{"formula": "intermetallic Mg4PtAg3", "sg": "P4/mmm", "xc": "DFT-r2SCAN", "modulus of rigidity [GPa]": 34.3, "elastic modulus [GPa]": 90.3, "Poisson ratio (ν)": 0.32, "mass density [g/cm³]": 7.39, "bulk modulus under hydrostatic loading [GPa]": 82.5, "A^U": 2.5}
{"formula": "YPd2", "sg": "P6/mmm", "xc": "DFT-r2SCAN", "Vzz(Y) [×10²¹ V/m²]": -0.93, "EFG asymmetry parameter η at the Y site": 0.00, "Vzz(Pd) [×10²¹ V/m²]": 4.21, "EFG asymmetry parameter η at the Pd site": 0.00, "Pd quadrupolar coupling magnitude [MHz]": 67.2, "frequency of the uppermost Pd NQR line [MHz]": 20.1}
{"formula": "hafnium zirconium cobalt arsenide (HfZrCoAs)", "sg": "P21/m", "xc": "DFT-r2SCAN", "As 4s PDOS per atom integrated over occupied states": 1.5, "occupied As 4s band center relative to the Fermi level [eV]": -12.08, "As 4p PDOS per atom integrated over occupied states": 3.8, "occupied As 4p band center relative to the Fermi level [eV]": -4.19}
{"formula": "intermetallic CaPt2Ga2", "sg": "I4/mmm", "xc": "DFT-r2SCAN", "average Ca Bader charge [e]": 1.43, "average Pt Bader charge [e]": -0.93, "average Ga Bader charge [e]": 0.21}
{"formula": "intermetallic CrFe2Zn", "sg": "Cmm2", "xc": "DFT-r2SCAN", "resistivity–mean free path product along the worst axis [×10⁻¹⁶ Ω m²]": 31.6, "spin polarization of the current [%]": 42}
{"formula": "lanthanum cobalt copper nitride (La2CoCuN)", "sg": "P4/mmm", "xc": "DFT-r2SCAN", "imaginary part of the interband dielectric function at 3 eV": 9.3, "imaginary part of the interband dielectric function at 5 eV": 6.7}
{"formula": "intermetallic Sr2Ag4ZnSn3", "sg": "P-4m2", "xc": "DFT-r2SCAN", "Zn quadrupolar coupling magnitude [MHz]": 5.29, "frequency of the uppermost Zn NQR line [MHz]": 1.59}
{"formula": "intermetallic CeMnNi4", "sg": "F-43m", "xc": "DFT-r2SCAN", "small-sphere absorption in water over the 400–700 nm range [μm²/μm³]": 13, "small-sphere absorption in water over the 700–1350 nm range [μm²/μm³]": 3.3}
{"formula": "intermetallic Pr2Bi", "sg": "I4/mmm", "xc": "r2SCAN+rVV10", "mean Bader basin volume V_Bader of Pr [Å^3]": 27.2, "mean Bader basin volume V_Bader of Bi [Å^3]": 43.3}
{"formula": "intermetallic PtAuZn4", "sg": "C2/m", "xc": "DFT-r2SCAN", "electronic density of states at the Fermi level N(EF) [per eV per atom]": 0.31}
{"formula": "SrCrAtO6", "sg": "P312", "xc": "r2SCAN shifted to the HSE06 gap", "zero-frequency electronic refractive index": 2.77, "electronic dielectric constant": 7.65, "long-wavelength birefringence": 1.144, "double refraction for 589 nm light": 1.623, "E_onset (direct absorption, α = 1/μm) [eV]": 1.36, "computed absorption onset relative to the band gap [eV]": 0.07}
{"formula": "potassium thallium tin chloride (K2TlSnCl5)", "sg": "Cmc21", "xc": "r2SCAN+rVV10", "Vzz(Tl) [×10²¹ V/m²]": 9.92, "EFG asymmetry parameter η at the Tl site": 0.45, "Vzz(Sn) [×10²¹ V/m²]": -9.97, "EFG asymmetry parameter η at the Sn site": 0.50}